[DFT (PBEsol)] La(OH)3·5H2O (Cm), compare: mixture: V_PBEsol = 9.17 Å3/atom, PBEsol formation enthalpy ΔHf at 0 K = -1.401 eV atom⁻¹
[DFT (PBEsol)] SiB6O11 (C2), compare: mixture: V_PBEsol = 23.06 Å3/atom, PBEsol formation enthalpy ΔHf at 0 K = -2.485 eV atom⁻¹
[DFT (PBEsol)] YAc3Te6 (R-3c), compare: mixture: V_PBEsol = 34.40 Å3/atom, PBEsol formation enthalpy ΔHf at 0 K = -1.523 eV atom⁻¹
[DFT (PBEsol)] NiMnAl2O6 (R3), compare: mixture: V_PBEsol = 8.82 Å3/atom, PBEsol formation enthalpy ΔHf at 0 K = -2.198 eV atom⁻¹, maximum atomic moment m_max at the PBEsol level = 2.24 μB
[DFT (PBEsol)] Ti2Ta3Si3 (P63/mcm), compare: mixture: V_PBEsol = 15.13 Å3/atom, PBEsol formation enthalpy ΔHf at 0 K = -0.702 eV atom⁻¹, maximum atomic moment m_max at the PBEsol level = 0.00 μB
[DFT (PBEsol)] FeAl3 (P42/mnm), compare: mixture: V_PBEsol = 15.24 Å3/atom, PBEsol formation enthalpy ΔHf at 0 K = -0.323 eV atom⁻¹ [lab value: FeAl3 (C2/m): formation enthalpy -25 kcal/mol (298 K)]
[DFT (PBEsol)] CaIr4Zn2Ge2 (I4/mmm), compare: mixture: V_PBEsol = 15.72 Å3/atom, PBEsol formation enthalpy ΔHf at 0 K = -0.410 eV atom⁻¹
[DFT (PBEsol)] MgGaBO4 (I-4), compare: elements: V_PBEsol = 10.58 Å3/atom, PBEsol formation enthalpy ΔHf at 0 K = -2.393 eV atom⁻¹